With r²SCAN, we obtain for Cu2Au6Zn [No. 12] a real part of the dielectric constant at a wavelength of 633 nm of -12 and an imaginary part of the dielectric function at 633 nm of 5.4.
Calculations on Sc4NiCu2Ga [No. 166] with r²SCAN yield a cell volume per atom of 17 A^3/atom.
With r2SCAN+rVV10, we obtain for Pb3As2Te2S4 [No. 166] a main component Vzz of the EFG tensor at As of -1.80 ×10²¹ V/m², an EFG asymmetry parameter η at the As site of 0.00, an absolute value of the nuclear quadrupole coupling constant of arsenic of 13.5 MHz, a highest-frequency As NQR line of 6.77 MHz, a main component Vzz of the EFG tensor at Te of -13.0 ×10²¹ V/m² and an EFG asymmetry parameter η at the Te site of 0.00.
Calculations on NbVNi [No. 38] with r²SCAN yield a width of the energy range where the principal components of Re ε differ in sign of 0.00 eV and a ⟨ε2^inter⟩ (800–2500 nm) of 66.
Calculations on CaAg2Zn9 [No. 166] with r²SCAN yield an average Bader volume per Ca atom of 13.4 Å^3, an average Bader volume per Ag atom of 19.8 Å^3 and an average Bader volume per Zn atom of 15.2 Å^3.
With r2SCAN shifted to the HSE06 gap, we obtain for Rb2ZnO2 [No. 72] a direct absorption edge (α = 1 μm⁻¹) of 3.67 eV, a calculated blueshift of the absorption onset from the bandgap of 0.09 eV, a direct absorption edge (α = 10 μm⁻¹) of 4.84 eV, a coefficient of direct absorption for 589 nm light of 0.00 per μm and a theoretical maximum power conversion efficiency of a 0.5 μm thick solar cell from direct absorption of 0.7 %.
With r²SCAN, we obtain for YRu2Ga2C [P4/mmm] a C_abs/V of a small sphere in water (400–700 nm) of 18 μm²/μm³ and a C_abs/V of a small sphere in water (700–1350 nm) of 6.3 μm²/μm³.
With r²SCAN, we obtain for ErHg2 [No. 191] a wavelength of the dip in reflectivity of 430 nm and a reflectivity at the dip of 45 %.
With r²SCAN, we obtain for NaLi2RhCl6 [R3] a hull distance of 34 meV per atom, a cohesive energy per atom of 3.31 eV per atom and a density ρ of 2.86 g/cm³.
Calculations on Rb2AgInAs2 [No. 72] with r2SCAN+rVV10 yield an In–As nearest-neighbor distance of 2.72 Å, an Ag–As nearest-neighbor distance of 2.85 Å and a Rb–As nearest-neighbor distance of 3.44 Å.
Calculations on Sr3Al3N5 [P-1] with r2SCAN+SOC yield an electronic band gap at the r2SCAN+SOC level of 2.71 eV.
With r2SCAN+rVV10, we obtain for TlHg6Se4Br5 [I4/m] an elastic tensor component C16 of -0.4 GPa.
Calculations on Ba3CaF8 [No. 139] with r²SCAN yield an elastic shear modulus of 27.5 GPa, a tensile modulus of 72.3 GPa, a ν of 0.32, a density ρ of 4.62 g/cm³, a bulk modulus of 66.1 GPa and an elastic anisotropy index Aᵁ of 0.03.
Calculations on CuZn2Ga8 [No. 123] with r²SCAN yield a Cu-3d N(EF) per eV per Cu atom of 0.13, a Zn-3d N(EF) per eV per Zn atom of 0.011, a Ga-4s N(EF) per eV per Ga atom of 0.12 and a Ga-4p N(EF) per eV per Ga atom of 0.27.
Calculations on Ti2Pt9Ga [No. 123] with r²SCAN yield a D(EF) of 0.36 per eV per atom.
With r²SCAN, we obtain for K6SbF12 [No. 148] a Sb–F nearest-neighbor distance of 1.90 Å and a K–F nearest-neighbor distance of 2.51 Å.